Task: estimate the PET-OMat-S (machine-learned potential) result for VTaO$_4$ (No. 109) (biaxially strained by +2% in the (001) plane).
Answer: E(ε) − E(0) 10.14 meV atom⁻¹ and mean in-plane stress σ$_∥$ (positive = tensile) 6.907 GPa

Q: What does PET-OMAD-S (machine-learned potential) give for Tl2Ba2CuO6 (I4/mmm) (+3% biaxial strain in the (100) plane, other dimensions held)?
A: The E(ε) − E(0) is 14.91 meV atom⁻¹ and the mean in-plane stress σ$_∥$ (positive = tensile) is 4.764 GPa.

Q: What does SevenNet-l3i5 (machine-learned potential) give for MgGeO3 (C2/m) (+3% biaxial strain in the (001) plane)?
A: The E(ε) − E(0) is 3.234 meV atom⁻¹ and the mean in-plane stress σ$_∥$ (positive = tensile) is 1.704 GPa.

Task: estimate the PET-OMAD-S (machine-learned potential) result for BST 50/50 (BaSrTi$_2$O$_6$) (No. 225) (+3% shear, axes [110] and [001]).
Answer: E(ε) − E(0) 4.050 meV atom⁻¹ and τ 3.556 GPa

Q: What does MACE-MPA-0 (machine-learned potential) give for Ga$_2$AlP$_3$ (No. 156) (biaxially strained by -1% in the (11-20) plane)?
A: The E(ε) − E(0) is 2.116 meV atom⁻¹ and the mean in-plane stress σ$_∥$ (positive = tensile) is -1.625 GPa.

Task: estimate the PET-OMat-S (machine-learned potential) result for emplectite (CuBiS$_2$) ((001) in-plane biaxial strain of +3.6%, no out-of-plane cell relaxation).
Answer: E(ε) − E(0) 18.08 meV atom⁻¹ and mean in-plane stress σ$_∥$ (positive = tensile) 3.343 GPa

Task: estimate the PET-MAD-S 1.6 (machine-learned potential) result for ZrTiSi$_4$ (No. 12) (biaxially strained by -0.8% in the (100) plane).
Answer: E(ε) − E(0) 1.864 meV atom⁻¹ and mean in-plane stress σ$_∥$ (positive = tensile) -2.430 GPa

Task: estimate the MACE-MPA-0+D3(BJ) (machine-learned potential) result for K$_3$GaSe$_3$ (No. 14) (biaxially strained by -3% in the (010) plane).
Answer: E(ε) − E(0) 8.601 meV atom⁻¹ and mean in-plane stress σ$_∥$ (positive = tensile) -1.569 GPa

Q: What does MACE-MPA-0 (machine-learned potential) give for B2 ScAl (Pm-3m) (-1.5% biaxial strain in the (001) plane)?
A: The E(ε) − E(0) is 3.110 meV atom⁻¹ and the mean in-plane stress σ$_∥$ (positive = tensile) is -1.663 GPa.

Q: What does AM05 give for SnGeSi$_6$ (No. 160) (biaxially strained by +3.6% in the (0001) plane)?
A: The E(ε) − E(0) is 30.68 meV atom⁻¹ and the mean in-plane stress σ$_∥$ (positive = tensile) is 5.800 GPa.

Q: What does LDA give for TiWO$_5$ (No. 38) (biaxially strained by -1.5% in the (010) plane) (remark: doubtful: the cells may differ in a second way, such as a distortion that only some of them made, so their differences needn't come from the stated change)?
A: The E(ε) − E(0) is 5.639 meV atom⁻¹ and the mean in-plane stress σ$_∥$ (positive = tensile) is -4.618 GPa.

Task: estimate the PET-OMat-S (machine-learned potential) result for DyPtBi (No. 216) (biaxially strained by -1% in the (001) plane).
Answer: E(ε) − E(0) 2.406 meV atom⁻¹ and mean in-plane stress σ$_∥$ (positive = tensile) -1.541 GPa

Task: estimate the PBEsol result for Zn$_2$SiGeN$_4$ (No. 7) ((001) in-plane biaxial strain of +2%, no out-of-plane cell relaxation) (remark: doubtful).
Answer: E(ε) − E(0) 11.83 meV atom⁻¹

Task: estimate the PBEsol result for Ge3Si (C2/m) (-0.8% biaxial strain in the (100) plane).
Answer: E(ε) − E(0) 1.670 meV atom⁻¹ and mean in-plane stress σ$_∥$ (positive = tensile) -1.488 GPa

Task: estimate the Stillinger-Weber (force field) result for 18R-zinc monosulfide ((0001) in-plane biaxial strain of +1.5%, no out-of-plane cell relaxation).
Answer: E(ε) − E(0) 4.316 meV atom⁻¹ and mean in-plane stress σ$_∥$ (positive = tensile) 2.250 GPa

Task: estimate the GFN1-xTB (tight binding) result for GeSiC (No. 44) (biaxially strained by +2% in the (001) plane).
Answer: E(ε) − E(0) 7.513 meV atom⁻¹ and mean in-plane stress σ$_∥$ (positive = tensile) 3.913 GPa

Q: What does vdW-DF2 give for rock-salt lanthanum monoantimonide (No. 225) ((001) in-plane biaxial strain of +2%, no out-of-plane cell relaxation)?
A: The E(ε) − E(0) is 10.67 meV atom⁻¹ and the mean in-plane stress σ$_∥$ (positive = tensile) is 2.060 GPa.

Q: What does SevenNet-0 (machine-learned potential) give for In$_3$Ga$_3$As$_5$Sb (No. 6) (+2.25% shear, axes [001] and [010])?
A: The E(ε) − E(0) is 0.745 meV atom⁻¹ and the τ is 0.383 GPa.

Task: estimate the LDA result for rubidium hexafluorostannate(IV) (Rb$_2$SnF$_6$) (No. 147) (+3.6% shear, axes [0001] and [1-100]).
Answer: E(ε) − E(0) 1.362 meV atom⁻¹ and τ 0.756 GPa

Task: estimate the PBEsol result for InAlN2 (P3m1) (+1% biaxial strain in the (0001) plane, other dimensions held).
Answer: E(ε) − E(0) 2.891 meV atom⁻¹ and mean in-plane stress σ$_∥$ (positive = tensile) 3.597 GPa

Q: What does PBE give for WMoO6 (P4cc) (-0.5% biaxial strain in the (001) plane)?
A: The E(ε) − E(0) is 0.332 meV atom⁻¹ and the mean in-plane stress σ$_∥$ (positive = tensile) is -0.778 GPa.

Task: estimate the PET-OMat-S (machine-learned potential) result for Sn$_3$SiC$_4$ (No. 215) (biaxially strained by -1.2% in the (001) plane).
Answer: E(ε) − E(0) 3.454 meV atom⁻¹ and mean in-plane stress σ$_∥$ (positive = tensile) -3.180 GPa

Q: What does r²SCAN give for nickel digermanide (NiGe$_2$) (No. 64) (biaxially strained by +2% in the (001) plane) (remark: doubtful)?
A: The E(ε) − E(0) is 8.256 meV atom⁻¹.

Task: estimate the LDA result for GeSi$_7$ (No. 215) ((001) in-plane biaxial strain of -3.6%, no out-of-plane cell relaxation).
Answer: E(ε) − E(0) 38.60 meV atom⁻¹ and mean in-plane stress σ$_∥$ (positive = tensile) -9.034 GPa

Q: What does PET-MAD-S 1.6 (machine-learned potential) give for Ca$_2$SrTi$_3$O$_9$ (No. 38) (uniaxial [100] strain of -1.5%)?
A: The E(ε) − E(0) is 2.087 meV atom⁻¹ and the uniaxial normal stress (compression negative) is -3.806 GPa.

Q: What does PET-OMat-S (machine-learned potential) give for orthorhombic magnesium silicon nitride (No. 33) (biaxially strained by -0.8% in the (001) plane)?
A: The E(ε) − E(0) is 1.711 meV atom⁻¹ and the mean in-plane stress σ$_∥$ (positive = tensile) is -3.207 GPa.

Task: estimate the MACE-MPA-0 (machine-learned potential) result for MgCd$_2$HgTe$_4$ (No. 8) (uniaxially strained by +2.4% along [001], zero transverse strain).
Answer: E(ε) − E(0) 3.516 meV atom⁻¹ and uniaxial normal stress (compression negative) 1.288 GPa

Q: What does PBEsol give for rhombohedral barium metatitanate (uniaxial [0001] strain of -1.5%)?
A: The E(ε) − E(0) is 2.326 meV atom⁻¹ and the uniaxial normal stress (compression negative) is -3.810 GPa.

Task: estimate the rev-vdW-DF2 result for GeBiSb$_3$Te$_7$ (No. 156) (biaxially strained by +1.5% in the (0001) plane).
Answer: E(ε) − E(0) 2.977 meV atom⁻¹ and mean in-plane stress σ$_∥$ (positive = tensile) 0.986 GPa

Task: estimate the PET-OMat-S+D3(BJ) (machine-learned potential) result for CuTe$_2$I (No. 14) (+6.75% shear, axes [001] and [010]) (remark: doubtful: it relaxed to a cell whose proportions differ from the given one's by over 8%).
Answer: E(ε) − E(0) 6.988 meV atom⁻¹ and τ 1.137 GPa

Task: estimate the PET-OMat-S (machine-learned potential) result for kesterite-type copper zinc tin sulphide (biaxially strained by -2.4% in the (001) plane).
Answer: E(ε) − E(0) 5.835 meV atom⁻¹ and mean in-plane stress σ$_∥$ (positive = tensile) -1.941 GPa

Task: estimate the PBEsol result for SnGe3S4 (C2/m) (-1% biaxial strain in the (001) plane).
Answer: E(ε) − E(0) 1.880 meV atom⁻¹ and mean in-plane stress σ$_∥$ (positive = tensile) -1.373 GPa